DFT results

Compound  Case  Theory  N↑ − N↓ in the atom's Voronoi cell [electrons]  s-projected spin magnetization within the atom's PAW sphere [electrons]  Spin-up minus spin-down p occupation in the atom's PAW sphere [electrons]  Atomic d spin population ρ_d (PAW sphere) [electrons]
Si  complex of a nitrogen interstitial and substitutional carbon (Nᵢ–C_Si), charge 0, spin 1/2, about C1 symmetry, nucleus: Si with 4 Si at 2.36 to 2.45 Å, 3.37 Å from the atom with the most spin  DFT-HSE06  0.043  0.008  -0.001  0.005
4H-SiC  complex of a silicon vacancy and a chlorine-for-carbon substitution (V_Si–Cl_C), 4H polytype, charge 0, spin 1/2, on the hexagonal site of C and the quasi-cubic site of Si, about C1 symmetry, nucleus: Si with 4 C at 1.84 to 1.90 Å, 1.84 Å from the atom with the most spin, the lower in isotropic coupling's size of 2 such  DFT-HSE06  0.013  -0.003  -0.007  0.012